DFT results

Task: estimate the r2SCAN result for Sn2InS4 in Cmmm, orthorhombic.
Answer: total magnetic moment per atom 0.00 Bohr magnetons per atom

Task: estimate the r2SCAN result for CaSe in F-43m, cubic.
Answer: total magnetic moment per atom 0.00 Bohr magnetons per atom

Task: estimate the r2SCAN result for In12SrO19 in P63/mmc, hexagonal.
Answer: total magnetic moment per atom 0.00 Bohr magnetons per atom

Q: What does r2SCAN+rVV10 give for Ba6Bi3O in Cmc21 (remark: the magnetic order is undecided)?
A: The total magnetic moment per atom is 0.08 Bohr magnetons per atom.

Task: estimate the r2SCAN result for AlRh3Mg2 in P-3m1, trigonal.
Answer: total magnetic moment per atom 0.00 Bohr magnetons per atom

Q: What does vdW-DF3-opt2 give for Ir3Pt in R-3m?
A: The total magnetic moment per atom is 0.00 Bohr magnetons per atom.

Q: What does r2SCAN+rVV10 give for HgBa2Se3 in Pnma, orthorhombic?
A: The total magnetic moment per atom is 0.00 Bohr magnetons per atom.

Task: estimate the r2SCAN+U result for MnMgGe2O6 in C2/c, monoclinic.
Answer: total magnetic moment per atom 0.00 Bohr magnetons per atom

Task: estimate the r2SCAN result for HfNbP in Pnma.
Answer: total magnetic moment per atom 0.00 Bohr magnetons per atom

Q: What does optB86b-vdW give for WTaS4 in P-6m2, hexagonal?
A: The total magnetic moment per atom is 0.00 Bohr magnetons per atom.

Task: estimate the r2SCAN result for Co5CrTi6 in Cmmm, orthorhombic.
Answer: total magnetic moment per atom 0.25 Bohr magnetons per atom

Task: estimate the HSE06 result for Pt2TlS3 in P-3m1, trigonal.
Answer: total magnetic moment per atom 0.00 Bohr magnetons per atom

Task: estimate the r2SCAN result for Sc4SbTe4 in C2/m.
Answer: total magnetic moment per atom 0.00 Bohr magnetons per atom

Q: What does r2SCAN give for HgBa in Pm-3m, cubic?
A: The total magnetic moment per atom is 0.00 Bohr magnetons per atom.

Q: What does r2SCAN give for AlIn7As8 in F-43m, cubic?
A: The total magnetic moment per atom is 0.00 Bohr magnetons per atom.

Task: estimate the r2SCAN+rVV10 result for cinnabar (HgS) in P3121.
Answer: total magnetic moment per atom 0.00 Bohr magnetons per atom

Q: What does r2SCANh give for AlHg2CuSe4 in I-4, tetragonal?
A: The total magnetic moment per atom is 0.00 Bohr magnetons per atom.

Q: What does r2SCAN+rVV10 give for CaPb3Se4 in Pm-3m?
A: The total magnetic moment per atom is 0.00 Bohr magnetons per atom.

Task: estimate the r2SCAN+rVV10 result for Cd3MgTe4 in P-43m, cubic.
Answer: total magnetic moment per atom 0.00 Bohr magnetons per atom

Q: What does r2SCAN give for ZnAg3F6 in P21/c, monoclinic (remark: the magnetic order is undecided)?
A: The total magnetic moment per atom is 0.10 Bohr magnetons per atom.

Q: What does r2SCAN+rVV10 give for NbSe5 in Cmcm, orthorhombic?
A: The total magnetic moment per atom is 0.00 Bohr magnetons per atom.

Task: estimate the HSE06 result for Zn4RbP3 in P4/mmm, tetragonal.
Answer: total magnetic moment per atom 0.00 Bohr magnetons per atom

Task: estimate the r2SCAN result for SnZr2O6 in P-31m, trigonal.
Answer: total magnetic moment per atom 0.00 Bohr magnetons per atom

Task: estimate the HSE06 result for Zn2GeO4 in Imma, orthorhombic.
Answer: total magnetic moment per atom 0.00 Bohr magnetons per atom

Task: estimate the r2SCAN result for Tl7Hg2 in P-3m1, trigonal.
Answer: total magnetic moment per atom 0.00 Bohr magnetons per atom

Q: What does r2SCAN give for AgCuBa6 in P-31c, trigonal?
A: The total magnetic moment per atom is 0.00 Bohr magnetons per atom.

Q: What does r2SCAN+rVV10 give for antiperovskite SnPr3N (remark: 4f moments left out)?
A: The total magnetic moment per atom is 0.00 Bohr magnetons per atom.

Task: estimate the r2SCAN0 result for pyrochlore Ti2Dy2O7 (remark: 4f moments left out).
Answer: total magnetic moment per atom 0.00 Bohr magnetons per atom

Q: What does r2SCAN give for AlNi4Si3 in R3, rhombohedral?
A: The total magnetic moment per atom is 0.00 Bohr magnetons per atom.

Task: estimate the r2SCAN result for Nb2Cu3O8 in P-1, triclinic.
Answer: total magnetic moment per atom 0.00 Bohr magnetons per atom

Q: What does r2SCAN give for Hg2MgO3 in Cmc21, orthorhombic?
A: The total magnetic moment per atom is 0.00 Bohr magnetons per atom.

Q: What does r2SCAN give for La4N3H in R-3m, rhombohedral (remark: the magnetic order is undecided)?
A: The total magnetic moment per atom is 0.00 Bohr magnetons per atom.